## hydroxylated α-quartz SiO2(0001) with 9.7 geminal Si–OH per nm², band of the bend of OH bonded to Si (mixed with the rock of CH3 bonded to Si; the lower in wavenumber of 2 such; one mode per cell) at the reacting site after the step O-H* + SiMe3(NMe2) → O-SiMe3* + HNMe2, cell covering 1.4 square nanometres
r2SCAN+rVV10 results
remark: such values missed their lab check in r2SCAN+rVV10; the product may have lower forms
harmonic vibrational frequency: 849 cm-1